Simulation summary

Ni₅CoFe₂ (Pbam), neutral Ni-site vacancy (site 2 of 3), 32-site supercell by SOGGA → average DOS within approximately ±0.4 eV of the Fermi level 0.859 states/eV per atom, spin polarization near EF -53.82 %, net magnetic moment of the simulation cell (spin only) 40.86 μ_B, maximum local spin moment 2.873 μ_B